First-principles data

| Compound | Symmetry | Functional | Linear dichroism of the N K edge [Mb] | Depth of the N K edge's first peak under the conduction band by the Bethe-Salpeter equation [eV] |
|---|---|---|---|---|
| AlZn$_{2}$O$_{2}$N | #36 | BSE on r2SCAN | 1.37 | -1.1 |
| KNO2 | Cm | BSE on r2SCAN | 21.92 | 7.8 |
| wurtzite gallium(III) nitride | - | BSE on r2SCAN | 0.91 | -2.9 |
| baddeleyite-type NbON | P21/c | BSE on r2SCAN | 1.46 | -3.1 |
| CdNH$_{2}$I | #62 | BSE on r2SCAN | 5.80 | 0.3 |
| mercurous nitrate (HgNO$_{3}$) | #4 | BSE on r2SCAN | 11.44 | 5.2 |